Simulation summary

## Ti3Cu2O (titanium copper oxide) (space group P4_132)
DFT-r2SCAN results
remark: the magnetic order is undecided
net moment: 0.00 μB per atom

## Sr2Ga2S5 (strontium gallium sulfide) (space group Pbca)
DFT-r2SCAN results
net moment: 0.00 μB per atom

## Cu2B2Se3S (space group C2)
r2SCAN+rVV10 results
net moment: 0.00 μB per atom

## Ti3MoN4 (titanium molybdenum nitride) (space group Pm-3m)
DFT-r2SCAN results
net moment: 0.00 μB per atom

## PrPd3O4 (space group Pm-3n)
DFT-r2SCAN results
remark: 4f moments left out
net moment: 0.00 μB per atom

## CaV3O6 (calcium vanadium oxide) (space group P2_1/c)
r2SCAN+U results
remark: the magnetic order is undecided
net moment: 0.50 μB per atom

## δ′-strontium metasilicate
DFT-r2SCAN results
net moment: 0.00 μB per atom

## CoBe2 (space group Fd-3m)
DFT-r2SCAN results
net moment: 0.50 μB per atom

## intermetallic La2Pd3Al2 (space group Cmcm)
DFT-r2SCAN results
net moment: 0.00 μB per atom

## CuV2O6 (space group P-1)
DFT-r2SCAN results
remark: the magnetic order is undecided
net moment: 0.11 μB per atom

## Ga2AlTe3 (gallium aluminum telluride) (space group C2/m)
r2SCAN+D4 results
net moment: 0.00 μB per atom

## Cs3VF8 (cesium vanadium fluoride) (space group P6_3mc)
r2SCAN+U results
net moment: 0.00 μB per atom

## YMg30NiO32 (space group P4/mmm)
r2SCAN+U results
remark: the magnetic order is undecided
net moment: 0.02 μB per atom

## WAlSi (tungsten aluminum silicide) (space group P3_212)
DFT-r2SCAN results
net moment: 0.00 μB per atom

## intermetallic LaCdGa (space group C2/m)
DFT-r2SCAN results
net moment: 0.00 μB per atom

## Mg2HgTe3 (magnesium mercury telluride) (space group Cc)
HSEsol results
net moment: 0.00 μB per atom

## BeAg2SiSe4 (space group I-4)
DFT-r2SCAN results
net moment: 0.00 μB per atom

## B2 AuGd
DFT-r2SCAN results
net moment: 0.00 μB per atom

## Ni4La2GeP3 (space group P4mm)
DFT-r2SCAN results
net moment: 0.00 μB per atom

## Hg3SeS2 (space group C2)
HSEsol results
net moment: 0.00 μB per atom

## Hf3Pd4Ge4 (hafnium palladium germanide) (space group Immm)
DFT-r2SCAN results
net moment: 0.00 μB per atom

## GaCsPH (space group P3m1)
DFT-HSE06 results
net moment: 0.00 μB per atom

## Cu2Ta2O7 (copper tantalum oxide) (space group P-1)
r2SCAN+U results
remark: the magnetic order is undecided
net moment: 0.09 μB per atom

## intermetallic Hf2TaMn3 (space group P6_3/mmc)
DFT-r2SCAN results
net moment: 0.00 μB per atom

## YAlC (yttrium aluminum carbide) (space group Cmcm)
DFT-r2SCAN results
net moment: 0.00 μB per atom

## CrYTeO6 (space group P-31c)
r2SCAN+U results
net moment: 0.00 μB per atom

## Mg3TeSe2 (space group Cmc21)
r2SCAN+rVV10 results
net moment: 0.00 μB per atom

## V2Cr2C3 (vanadium chromium carbide) (space group Cmcm)
DFT-r2SCAN results
net moment: 0.00 μB per atom

## MnSn2O6 (manganese tin oxide) (space group Pbcn)
r2SCAN+U results
net moment: 0.00 μB per atom

## Bi2AgSe3Cl (space group C2/m)
r2SCAN+rVV10 results
net moment: 0.00 μB per atom

## WMo2O6 (tungsten molybdenum oxide) (space group P4_2/mnm)
r2SCAN+U results
net moment: 0.00 μB per atom

## MgZr5N6 (magnesium zirconium nitride) (space group C2/m)
DFT-r2SCAN results
net moment: 0.00 μB per atom